First-principles data

amorphous In-Ga-Zn oxide (In:Ga:Zn = 1:1:4), Ga atom (bonded to 4 O; 3.28 Å from the defect) at an O vacancy holding two H (charge +2; as one H on metal and a hydroxyl; the missing O was bonded to 1 In, 1 Ga and 2 Zn; nearest metals Ga at 1.9 Å, Zn at 2.0 Å, In at 2.6 Å, Ga at 3.3 Å and Zn at 3.5 Å) / r2SCAN (remark: such values missed their lab check; a learned potential made the glass; the structure isn't a minimum in HSE06) / NQCC C_Q for Ga-71 -10.1 MHz / quadrupolar asymmetry parameter η$_{Q}$ 0.54
indium gallium oxide (amorphous, 1 In per 5 Ga), Ga atom (bonded to 4 O at 1.86 to 1.92 Å), sample 7, generated by quenching, no defect introduced / r2SCAN with semicore states (remark: such values missed their lab check; a learned potential made the glass) / NQCC C_Q for Ga-71 -25.3 MHz
non-crystalline In–Ga–Zn oxide with [In]:[Ga]:[Zn] = 1:2:1, Ga atom (bonded to 4 O; 3.40 Å from the defect) at an O vacancy (charge +2; the missing O was bonded to 1 In and 3 Ga; nearest metals In at 2.0 Å, Ga at 2.3 Å, Ga at 2.3 Å, Ga at 2.6 Å and Ga at 3.4 Å) / r2SCAN (remark: such values missed their lab check; a learned potential made the glass; includes a lasting rearrangement of the glass) / NQCC C_Q for Ga-71 9.3 MHz / quadrupolar asymmetry parameter η$_{Q}$ 0.59
gallium zinc oxide (amorphous, 5 Ga per 1 Zn), Ga atom (neighbours O at 1.83, 1.84 and 1.91 Å; H at 1.55 Å; nearest metal Ga at 2.98 Å; 1.55 Å from the defect) at interstitial H (charge -1; as H on metal; nearest metals Ga at 1.6 Å, Zn at 2.2 Å, Zn at 2.8 Å, Ga at 2.9 Å and Ga at 3.0 Å) / HSE06 on r2SCAN geometries (remark: such values missed their lab check; a learned potential made the glass; usually not the lowest form at this charge) / NQCC C_Q for Ga-71 -19.4 MHz / quadrupolar asymmetry parameter η$_{Q}$ 0.79